Calculated properties

RhTaO<sub>4</sub> (rhodium tantalum oxide) (space group I4<sub>1</sub>md, tetragonal); DFT (r2SCAN); density: 8.58 g/cm³; energy above competing phases: 12 meV/atom; cohesive energy: 6.31 eV/atom
Rb4Bi4O11F (space group P4/mmm); r2SCAN+rVV10; density: 7.45 g/cm³; cohesive energy: 3.71 eV/atom; states at Fermi level: 0.07 per eV per atom
Cu16O7 (space group I-43m); DFT (r2SCAN); density: 6.54 g/cm³; energy above competing phases: 50 meV/atom; cohesive energy: 3.99 eV/atom
Lu<sub>3</sub>GaN (lutetium gallium nitride) (space group Pm-3m, cubic); DFT (r2SCAN); density: 10.53 g/cm³; energy above competing phases: 16 meV/atom; cohesive energy: 5.24 eV/atom; states at Fermi level: 0.35 per eV per atom